Calculated properties

Q: What does r2SCAN meta-GGA give for orthorhombic HfCs2S3 [Cmcm]?
A: The volume is 33.7 Å³ per atom.

Q: What does HSE06 hybrid DFT give for monoclinic MnNa2O3 [C2/m]?
A: The calculated band gap is 3.90 eV.

Q: What does r2SCAN meta-GGA give for Y4AsS3 [R-3m]?
A: The bulk modulus B0 is 93 GPa.

Task: estimate the r2SCAN meta-GGA result for double perovskite InNaRb2F6.
Answer: density 4.33 g/cm^3, ΔE vs. competing phases -49 meV atom⁻¹ and cohesive energy 4.04 eV/atom

Q: What does r2SCAN meta-GGA give for orthorhombic Sn6Zn3Mg2 [Cmcm]?
A: The volume is 24.1 Å³ per atom.

Task: estimate the r2SCAN meta-GGA result for rhombohedral Zr7Ba2O16 [R-3].
Answer: bulk modulus B0 187 GPa

Task: estimate the PBEsol, harmonic result for hexagonal SnGaV4C2 [P-6m2].
Answer: lowest non-acoustic phonon frequency at Γ using the PBEsol functional (negative values denote imaginary modes) 85 cm-1, highest Γ-point phonon frequency without LO-TO splitting (PBEsol) 699 cm-1, lowest cell-doubling zone-boundary phonon frequency from PBEsol (imaginary frequencies given as negative) 52 cm-1, largest imaginary phonon frequency from PBEsol (shown as negative, 0 if none) 0 cm-1, upper edge of the PBEsol phonon spectrum 699 cm-1 and average phonon wavenumber in GGA-PBEsol 329 cm-1

Q: What does r2SCAN+U give for Li4Ni3Sn3Sb2O16 [Cm]?
A: The shear modulus is 73 GPa and the Young's modulus is 185 GPa.